Task: estimate the r²SCAN+D3(BJ) result for MoW3S8 (#44) (remark: doubtful).
Answer: electron effective mass m* 0.57 mₑ

Task: estimate the r²SCAN+rVV10 result for HfSn4S8Se2 (#156).
Answer: electron effective mass m* 0.51 mₑ

Q: What does PBEsol+D3(BJ) give for N (#12)?
A: The electron effective mass m* is 2.31 mₑ.

Q: What does r2SCAN give for higher manganese silicide Mn4Si7 (under uniaxial strain of -0.8% in the [001] direction) (remark: doubtful)?
A: The electron effective mass m* is 1.66 mₑ.

Q: What does r²SCAN+rVV10 give for SnGeSSe (#6) (+0.75% shear, axes [100] and [001])?
A: The electron effective mass m* is 0.31 mₑ.

Q: What does HSE06+D3(BJ) give for C8O4Te2 (#29)?
A: The electron effective mass m* is 1.99 mₑ.

Q: What does r2SCAN give for GaAlB2As4 (Imm2)?
A: The electron effective mass m* is 0.21 mₑ.

Q: What does r2SCAN give for Ag7Zr6F31 (#148) (under uniaxial strain of +0.5% in the [11-20] direction)?
A: The electron effective mass m* is 0.75 mₑ.

Q: What does WC give for MgCdC2N4 (#166)?
A: The electron effective mass m* is 0.87 mₑ.

Task: estimate the rev-vdW-DF2 result for SiTe (#36) (under uniaxial strain of -0.75% in the [001] direction).
Answer: electron effective mass m* 0.20 mₑ

Q: What does vdW-DF give for Mg5TeSe4 (#71) (biaxially strained by -1% in the (100) plane) (remark: doubtful)?
A: The electron effective mass m* is 0.28 mₑ.

Task: estimate the LDA result for C18H10Cl2O2Te2 (#14).
Answer: electron effective mass m* 3.02 mₑ

Task: estimate the HSE06 result for K2CaTa2O7 (I4/mmm).
Answer: electron effective mass m* 0.45 mₑ

Q: What does r2SCAN give for MgAl2Se2S2 (C2)?
A: The electron effective mass m* is 0.26 mₑ.

Task: estimate the PBEsol+D3(BJ) result for LiCd2InTe4 (#121).
Answer: electron effective mass m* 0.12 mₑ

Task: estimate the LDA result for CsRbPdSi2 (#156).
Answer: electron effective mass m* 0.24 mₑ

Task: estimate the PBEsol result for Ag4SiGeS6 (#8) (at a pressure of 4 GPa).
Answer: electron effective mass m* 0.22 mₑ

Task: estimate the PBEsol result for CaPbSn2O6 (P4/mmm).
Answer: electron effective mass m* 0.24 mₑ

Task: estimate the PBEsol+D3(BJ) result for a sheet of Sb2SeS2 (in-plane strain: +3%, biaxial).
Answer: electron effective mass m* 0.24 mₑ

Q: What does PBEsol give for V2WO8 (#35) (biaxially strained by -0.5% in the (001) plane)?
A: The electron effective mass m* is 0.73 mₑ.

Task: estimate the HSE06 result for tetragonal PbTiO3 (+0.75% shear, axes [110] and [001]) (remark: doubtful).
Answer: electron effective mass m* 1.02 mₑ

Task: estimate the HSE06 result for SnPb3O6 (#146).
Answer: electron effective mass m* 0.78 mₑ

Task: estimate the r2SCAN result for Rb4Te3Se (Pm) (+3% biaxial strain in the (001) plane, other dimensions held) (remark: doubtful).
Answer: electron effective mass m* 0.94 mₑ

Task: estimate the r2SCAN result for Pb2Mg2SSe3 (#99) (biaxially strained by +1.5% in the (110) plane).
Answer: electron effective mass m* 0.43 mₑ